| crystal | symmetry | system | theory | remark | result | expt. |
|---|---|---|---|---|---|---|
| CsFeS₂O₈ | P3̄ | nitrogen substituting for oxygen (2-fold site), 4.17% N | LDA+U | not the ground state | net spin magnetic moment per cell 14 μ_B; maximum local spin moment 4.380 μ_B | - |
| orthorhombic-II hafnium dioxide | - | silicon substituting for hafnium, 1 in 16 | GGA-PBEsol | - | computed largest energy gap near the Fermi level 3.307 eV; computed highest occupied to lowest unoccupied eigenvalue gap 3.307 eV | undoped HfO2 (monoclinic, P21/c): band gap 5.8 eV |